{"compound": "gas-phase oxidative addition of H₂ to Ir(CH₂CHCH₂)(CO)₂ to form IrH₂(CH₂CHCH₂)(CO)₂", "method": "CCSD(T)//ωB97X-D3(BJ)", "remark": "the same calculation in ωB97M-V missed its lab check on transition metals' reaction enthalpies", "molar reaction enthalpy Δ_rH at T = 298 K [kJ mol⁻¹]": -35.8}
{"compound": "anatase (TiO₂)", "system": "Inᵢ diffusion, path: the lowest for long-range travel, charge +3", "method": "r2SCAN", "remark": "a rival form or path lies close; not checked against measurements", "energy barrier to migration with the cell volume changed hydrostatically by -1.5% [eV]": 0.806, "energy barrier to migration with the cell volume changed hydrostatically by +1.5% [eV]": 1.005, "diffusion barrier at -2% equibiaxial strain in the (001) plane [eV]": 0.725, "diffusion barrier at +2% equibiaxial strain in the (001) plane [eV]": 1.096, "diffusion barrier for the most favourable orientation under uniaxial [100] loading, strain -1% [eV]": 0.731, "diffusion barrier for the most favourable orientation under uniaxial [100] loading, strain +1% [eV]": 0.819}